| Formula | Space group | Theory | Remark | Result |
|---|---|---|---|---|
| Ba$_{2}$SmTaO$_{6}$ | C2/m, monoclinic | DD-r²SCANH | 4f levels left out | computed E$_{gap}$ 6.01 eV |
| LuSi | Cmcm, orthorhombic | anisotropic Eliashberg theory in PBEsol | - | anisotropic Eliashberg T$_{c}$ 0.0 K |